Simulation summary

* Ga3InP3As (Cm), Si_P (site 2 of 4), 1/12 substitution: r2SCAN+SOC (remark: doubtful: it includes the strain energy of another functional's geometry) substitution energy 1.9 eV
* MnSr3N3 (P63/m), B_N, 1/12 substitution: WC (remark: doubtful: it includes the strain energy of another functional's geometry) substitution energy 3.4 eV
* spinel Ni2GeO4, Cu_Ge, 1/8 substitution: GGA-PBEsol substitution energy 2.8 eV
* ScSbTe (I4/mmm), Cl_Te, 1/10 substitution: r²SCAN (remark: doubtful) substitution energy -1.1 eV